Calculated properties

With DFT-HSE06, we obtain for B2 C2 Mg1 (Pnnm) (+5.4% shear strain between [010] and [001]) a calculated direct band gap of 2.592 eV. Calculations on Li1 Rh1 S2 (P3̄m1) with DD-r2SCANH+SOC yield a calculated direct band gap of 1.942 eV. With DFT-HSE06, we obtain for Ba3P2O8 (R-3m) a calculated direct band gap of 7.064 eV. With DFT-HSE06, we obtain for Ba1 Mg2 S2 Se1 (Immm) (-1.5% uniaxial strain along [001]) a calculated direct band gap of 2.850 eV. Calculations on SnB2O3Br2 (P31m) with SCAN+rVV10 yield a calculated direct band gap of 0.986 eV. Calculations on Pb3 Se2 Sn1 Te2 (R3m) with DFT-PBEsol yield a calculated direct band gap of 0.188 eV. With DFT-r2SCAN, we obtain for Cd5 S1 Se5 Zn1 (R3) (-0.5% biaxial strain in the (0001) plane) a calculated direct band gap of 1.277 eV. With r2SCAN+rVV10, we obtain for Ga2 S1 Se1 Te2 Zn1 (P1) (+0.8% biaxial strain in the (100) plane) a calculated direct band gap of 1.342 eV. With DFT-r2SCAN, we obtain for B1 In1 P1 Sb1 (R3m) (-0.5% uniaxial strain along [0001]) a calculated direct band gap of 0.792 eV. With DFT-PBEsol, we obtain for MgLu2O4 (Cmce) (on the lattice of MgLa2O4) a calculated direct band gap of 2.811 eV. Calculations on Ba2 O6 Rh1 V1 (Fm3̄m) (on the lattice of Ba2RhTaO6) with MS2 yield a calculated direct band gap of 0.679 eV. With WC, we obtain for Cs1 H4 Rb3 Se4 (P1) (-2% uniaxial strain along [100]) a calculated direct band gap of 2.546 eV.